First-principles data

Formula  Space group  Case  Functional  Weiss temperature θ from exchange constants fitted to HSE06 spin-configuration energies [K]
hexagonal InFeO3  P63/mmc  transition: Néel  HSE06 fit to orders  -1037
magnesium nickel oxide MgNi4O8  R-3m  transition: Néel  HSE06 fit to orders  -25
yttrium manganese iron oxide Y2MnFeO6  P21/c  transition: Curie  HSE06 fit to orders  -337
magnesium nickel manganese oxide Mg3Ni3MnO8  R-3m  transition: Curie  HSE06 fit to orders  -23